compound & symmetry & functional & remark & E$_{f}$ [eV per atom] \\
\hline
BiKBaTe$_{3}$ & P2$_{1}$/m, no. 11 & SCAN+rVV10 & doubtful: it includes the strain energy of another functional's geometry & -1.05 \\
ZnHg$_{2}$PbTe$_{4}$ & R3m, no. 160 & TM & doubtful: it includes the strain energy of another functional's geometry & -0.10 \\
Pt$_{5}$Rh & Cmmm, no. 65 & r²SCAN+SOC & - & -0.01 \\
SnAg$_{4}$Sb & P4mm, no. 99 & OFR2 & - & 0.04 \\